Calculations on an O atom (bonded to 1 Ga and 2 Zn; 3.32 Å from the defect) at an O vacancy (charge 0; the missing O was bonded to 2 In and 1 Ga; nearest metals Ga at 1.5 Å, In at 1.8 Å, In at 2.4 Å, Zn at 3.2 Å and Zn at 3.2 Å) in a-InGaZnO4 (cooling rate 3 K/ps) with DFT (r2SCAN) (remark: not checked against measurements; a learned potential made the glass; with the core hole its sign may differ) yield an initial-state chemical shift of the O 1s binding energy from its mean in the defect-free film of -0.46 eV and an initial-state O 1s core-level binding energy shift relative to the same atom in the defect-free structure of 0.01 eV.